Q: What does r²SCAN give for Ba₂Pt(OH)₈ (space group Pbca)?
A: The enthalpy of formation is -1.51 eV/atom.

Q: What does r²SCAN give for Gd3NbO7 (space group Pnma)?
A: The enthalpy of formation is -3.56 eV/atom.

Task: estimate the r²SCAN result for Sc5Bi2Sb2 (space group Cmce).
Answer: enthalpy of formation -0.90 eV/atom

Q: What does r²SCAN give for Y₂CO (space group C2/c)?
A: The enthalpy of formation is -1.96 eV/atom.

Task: estimate the r²SCAN result for Mg2Pd7Sb2 (space group Imm2).
Answer: enthalpy of formation -0.50 eV/atom

Q: What does r2SCAN+rVV10 give for the mercury indium aluminum telluride HgInAlTe₄ (space group I4̄)?
A: The enthalpy of formation is -0.42 eV/atom.

Q: What does r²SCAN give for LaBiO3 (space group P21/c)?
A: The enthalpy of formation is -2.41 eV/atom.

Q: What does r²SCAN give for intermetallic La₄NiAl (space group P2₁/m)?
A: The enthalpy of formation is -0.22 eV/atom.

Q: What does r²SCAN give for Sc3Ru3Ge2As (space group P-62m)?
A: The enthalpy of formation is -0.87 eV/atom.

Task: estimate the r²SCAN result for intermetallic Sr₂Mg₃Zn₄ (space group Cmce).
Answer: enthalpy of formation -0.12 eV/atom

Task: estimate the r²SCAN result for intermetallic TiPd₂Pt (space group Amm2).
Answer: enthalpy of formation -0.76 eV/atom

Q: What does r²SCAN give for intermetallic Ca₂Pd (space group I4/mcm)?
A: The enthalpy of formation is -0.51 eV/atom.